Simulation summary

Task: estimate the ωB97M-V//ωB97X-D3(BJ) result for the gas-phase ion-pair formation e⁻ + Mo(dmae)2 → Mo(dmae)⁺ + dmae⁻ + e⁻ (dmae: 2-dimethylaminoethoxo) (remark: not checked against measurements; a ground state's spin is unsure).
Answer: thermochemical threshold energy at 0 K 8.70 eV

Task: estimate the r2SCAN-D4//ωB97X-D3(BJ) result for the gas-phase dissociative electron attachment e⁻ + InH(OH)2 → InH(OH)⁻ + OH (remark: not checked against measurements).
Answer: thermochemical threshold energy at 0 K 1.96 eV

Q: What does CCSD(T)//ωB97X-D3(BJ) give for the gas-phase dissociative ionization e⁻ + SiCl2(OMe) → SiCl(OMe)⁺ + Cl + 2 e⁻ (remark: not checked against measurements)?
A: The thermochemical threshold energy at 0 K is 11.79 eV.

Task: estimate the PBE0-D3(BJ)//ωB97X-D3(BJ) result for the gas-phase dissociative electron attachment e⁻ + HfCl3(NEtMe) → HfCl3⁻ + NEtMe (remark: not checked against measurements).
Answer: thermochemical threshold energy at 0 K 2.91 eV

Q: What does ωB97M-V//ωB97X-D3(BJ) give for the gas-phase dissociative electron attachment e⁻ + AsH2(NHMe) → AsH2 + NHMe⁻ (remark: not checked against measurements)?
A: The thermochemical threshold energy at 0 K is 2.10 eV.

Task: estimate the r2SCAN-D4//ωB97X-D3(BJ) result for the gas-phase ion-pair dissociation e⁻ + SiH2Br → SiH2⁺ + Br⁻ + e⁻ (remark: not checked against measurements).
Answer: thermochemical threshold energy at 0 K 8.94 eV

Task: estimate the PBE0-D3(BJ)//ωB97X-D3(BJ) result for the gas-phase dissociative electron attachment e⁻ + MnOCl2 → MnCl2⁻ + O (remark: not checked against measurements).
Answer: thermochemical threshold energy at 0 K 0.96 eV

Q: What does ωB97M-V//ωB97X-D3(BJ) give for the gas-phase dissociative ionization e⁻ + ZnMe(OMe) → ZnMe + OCH3⁺ (rearranged) + 2 e⁻ (remark: not checked against measurements)?
A: The thermochemical threshold energy at 0 K is 10.85 eV.